Simulation summary

PET-OMat-S (machine-learned potential) run on Ga5Sb3Se3 (Pmm2) finished: mean atomic volume = 29 Å3/atom
r2SCAN+SOC run on Cu2Ag2Al3 (P1) finished: mean atomic volume = 15 Å3/atom